First-principles data

Crystal & Space group & Method & Remark & Result \\
\hline
InAlSbAs & P3m1 & DFT-LDA & - & stiffness matrix element C44 23.10 GPa; ν$_H$ 0.285; empirical-model Hv 4.367 GPa; polycrystalline P-wave velocity 4.370 km/s; transverse acoustic velocity v$_T$ in polycrystalline form 2.397 km/s; Debye temperature from elastic constants 262.3 K \\
Ti2Au2C & R-3m & MACE-MPA-0 (machine-learned potential) & - & stiffness matrix element C44 38.25 GPa; ν$_H$ 0.348; polycrystalline P-wave velocity 3.973 km/s; transverse acoustic velocity v$_T$ in polycrystalline form 1.919 km/s; Debye temperature from elastic constants 260.4 K \\
Sc3CrN & Pm-3m & DFT (PBEsol) & not the ground state & stiffness matrix element C44 62.39 GPa; largest local magnetic moment (spin contribution) 3.684 μ_B; ν$_H$ 0.317; polycrystalline P-wave velocity 6.262 km/s; transverse acoustic velocity v$_T$ in polycrystalline form 3.242 km/s; Debye temperature from elastic constants 420.8 K \\
1T-Lu2CCl2 & P-3m1 & MACE-MPA-0+D3(BJ) (machine-learned potential) & - & stiffness matrix element C44 4.48 GPa; ν$_H$ 0.276 \\
Os$_4$FeGa$_5$ & P4/mmm & PET-OMat-S (machine-learned potential) & - & stiffness matrix element C44 83.49 GPa; ν$_H$ 0.331; polycrystalline P-wave velocity 4.515 km/s; transverse acoustic velocity v$_T$ in polycrystalline form 2.269 km/s; Debye temperature from elastic constants 314.9 K \\
WO$_2$ & Fm-3m & DFT (PBEsol) & - & stiffness matrix element C44 84.07 GPa; ν$_H$ 0.434 \\
Ti$_3$PbO & Pm-3m & DFT (r2SCAN) & - & stiffness matrix element C44 75.62 GPa; largest local magnetic moment (spin contribution) 0.886 μ_B; ν$_H$ 0.231; polycrystalline P-wave velocity 5.277 km/s; transverse acoustic velocity v$_T$ in polycrystalline form 3.120 km/s; Debye temperature from elastic constants 413.7 K \\
UPdAs2 & P4/nmm & PET-OMat-S (machine-learned potential) & - & stiffness matrix element C44 59.02 GPa; ν$_H$ 0.289; polycrystalline P-wave velocity 4.108 km/s; transverse acoustic velocity v$_T$ in polycrystalline form 2.239 km/s; Debye temperature from elastic constants 278.8 K \\
Fe$_9$Co$_2$Pt & P4/mmm & SevenNet-0 (machine-learned potential) & doubtful: it relaxed to a cell whose proportions differ from the given one's by over 8% & stiffness matrix element C44 97.61 GPa; ν$_H$ 0.418; polycrystalline P-wave velocity 5.624 km/s; transverse acoustic velocity v$_T$ in polycrystalline form 2.111 km/s; Debye temperature from elastic constants 310.7 K \\
PtNiCu$_3$Al$_5$ & P4mm & MACE-MPA-0 (machine-learned potential) & - & stiffness matrix element C44 77.21 GPa; ν$_H$ 0.410; polycrystalline P-wave velocity 4.972 km/s; transverse acoustic velocity v$_T$ in polycrystalline form 1.941 km/s; Debye temperature from elastic constants 277.5 K \\
In$_5$P$_2$As$_3$ & I-4m2 & DFT (PBEsol) & - & stiffness matrix element C44 37.51 GPa; ν$_H$ 0.295; empirical-model Hv 4.266 GPa; polycrystalline P-wave velocity 4.290 km/s; transverse acoustic velocity v$_T$ in polycrystalline form 2.314 km/s; Debye temperature from elastic constants 256.0 K \\
Ca2Ag4Zn3Ga & P-4m2 & MACE-MPA-0 (machine-learned potential) & - & stiffness matrix element C44 17.46 GPa; ν$_H$ 0.404 \\
Fe$_3$Ni$_2$ & P-3m1 & EAM (force field) & - & stiffness matrix element C44 5.90 GPa; ν$_H$ 0.429; polycrystalline P-wave velocity 4.351 km/s; transverse acoustic velocity v$_T$ in polycrystalline form 1.536 km/s; Debye temperature from elastic constants 218.7 K \\
Ba$_2$InO$_4$ & I4/mmm & SevenNet-l3i5 (machine-learned potential) & - & stiffness matrix element C44 33.67 GPa; ν$_H$ 0.308; polycrystalline P-wave velocity 4.690 km/s; transverse acoustic velocity v$_T$ in polycrystalline form 2.469 km/s; Debye temperature from elastic constants 314.2 K \\
HfNb$_5$WN$_7$ & I4mm & MACE-MPA-0 (machine-learned potential) & - & stiffness matrix element C44 74.66 GPa; ν$_H$ 0.344; polycrystalline P-wave velocity 6.814 km/s; transverse acoustic velocity v$_T$ in polycrystalline form 3.324 km/s; Debye temperature from elastic constants 498.2 K \\
Sc5Co4Sn & P4/mmm & DFT (PBEsol) & - & stiffness matrix element C44 46.76 GPa; ν$_H$ 0.297; polycrystalline P-wave velocity 5.482 km/s; transverse acoustic velocity v$_T$ in polycrystalline form 2.947 km/s; Debye temperature from elastic constants 388.7 K \\